## bare GaN(10-10) surface, reaction Si (adatom) + Ga (top layer) → Si (top layer) + Ga (adatom) (an adatom's exchange into the top layer), 1.32 nm² surface cell
RPBE//r²SCAN+rVV10 results
remark: not checked against measurements
forward activation energy: 0.80 eV
Ea,rev: 2.55 eV

## methylated a-SiO2 slab modeling SiOCH, bearing 2.8 Si-CH3 groups and 1.4 OH groups per nm², reaction O-H* + Hf(MeCp)2Me(OMe) → O-Hf(MeCp)2(OMe)* + CH4 (Hf(MeCp)2Me(OMe) = methoxo(methyl)bis(methylcyclopentadienyl)hafnium), 1.45 nm² supercell
ωB97M-V//r²SCAN+rVV10 results
remark: r2SCAN+rVV10 missed its lab check on barriers; one patch of a glass that a learned potential made; the slab may have a lower form
activation energy Ea referenced to the adsorbed state: 0.92 eV
TS energy relative to separated reactants: -0.23 eV

## clean AlN(000-1)-2×2 with Al adatoms, reaction In(CH3)3(g) → In(CH3)2* + CH3* (dissociative adsorption; In(CH3)2 goes to the N rest atom and CH3 to the Al adatom) at an adatom and the nearest rest atom (bare Al and bare N), 1.00 nm² cell
r²SCAN+rVV10 results
remark: this method missed its lab check on barriers; a lower path may exist; no saddle was found
activation energy from the start of the reaction path: 0.00 eV

## H-terminated Si(111) (one H per surface Si atom), etch step (*Si)SiCl3 + H2O(g) → *SiH + SiCl3(OH)(g) (H2O breaking the last Si-Si back bond), 1.15 nm² surface cell
rev-vdW-DF2//r²SCAN+rVV10 results
remark: r2SCAN+rVV10 missed its lab check on barriers
forward barrier from the adsorbed state: 1.75 eV
barrier height relative to the separated reactants: 1.56 eV
transition-state energy relative to the adsorbed products: 2.33 eV
overall Ea (max. rise from any state to a later one, incl. desorption): 1.75 eV

## Cu2O(100) with a bridging OH density of 5.6 nm⁻², as a model of the native oxide on Cu, reaction C6H11O* + H2 → C6H12O + H* at a full inhibitor layer of 3-hexyne (bound by hexyne + H* → C6H11*; 2.8 per nm²), 1.43 nm² supercell
HSE06-D3(BJ)//r²SCAN+rVV10 results
remark: r2SCAN+rVV10 missed its lab check on layers' densities and losses; an unconfirmed saddle
activation energy Ea referenced to the adsorbed state: 1.06 eV
TS energy relative to separated reactants: 1.01 eV

## H-passivated 4H-SiC(000-1) surface with bilayer steps, reaction SiH2Cl2(g) + H* → SiH2Cl* + HCl(g) (exchange with a surface group; the two bonds swap partners) at a surface Si atom at a step's edge, 2.62 nm² surface cell
ωB97M-V//r²SCAN+rVV10 with a CCSD(T) cluster correction results
remark: not checked against measurements; a higher saddle may lie on the way
Ea (relative to the adsorbed state): 2.86 eV
transition state energy with respect to the isolated reactants: 2.43 eV
barrier for the back reaction of the adsorbed products: 1.79 eV
effective energy barrier including the desorption step (largest climb from any state to any later state): 2.86 eV

## OH-terminated amorphous Al2O3 (7.2 OH nm⁻²), reaction C4H4N* + H2 → pyrrole + H* at a full inhibitor layer of pyrrole (bound by pyrrole + OH* → C4H4N* + H2O; 2.7 per nm²), 1.11 nm² supercell
r²SCAN+rVV10 results
remark: this method missed its lab check on layers' densities and losses; a higher saddle may lie on the way; one patch of a glass that a learned potential made; the slab has a lower form
activation energy Ea referenced to the adsorbed state: 1.71 eV
TS energy relative to separated reactants: 1.59 eV

## hydroxylated anatase TiO2(001), with 4.7 terminal OH per nm², etch step *Ti + *OH + HBr(g) → *Ti-Br + H2O(g) (HBr turning OH into H2O), 1.28 nm² surface cell
HSE06-D3(BJ)//r²SCAN+rVV10 results
remark: not checked against measurements; a barrierless path may exist; a higher saddle may lie on the way; the saddle covers only a later part of the step
activation energy from the initial state: 0.40 eV
TS energy relative to separated reactants: -0.25 eV